Computed values

Compound	System	Method	Remark	Result
SiF4 adsorbed on the clean, buckled-dimer Si(100)-p(2×2) surface	intact molecule, surface coverage 0.85 nm^-2	r2SCAN+rVV10	at best metastable, as a reacted form is lower in r2SCAN+rVV10	shortest nonbonded distance from adsorbate F to surface Si 3.29 Å; largest change in Si-F bond length on adsorption 0.006 Å
CF3/α-quartz SiO2(0001), geminal silanol density 9.7 nm⁻²	intact molecule, surface coverage 0.70 nm^-2	r2SCAN+rVV10	-	shortest nonbonded distance from adsorbate F to surface Si 3.23 Å; largest change in C-F bond length on adsorption 0.008 Å
SiF4 adsorbed on bare Si0.5Ge0.5(100), with buckled dimers (p(2×2))	coverage 0.82 per nm², intact	r2SCAN+rVV10	one random arrangement of the alloy; at best metastable, as a reacted form is lower in r2SCAN+rVV10	shortest nonbonded distance from adsorbate F to surface Si 3.27 Å; largest change in Si-F bond length on adsorption 0.006 Å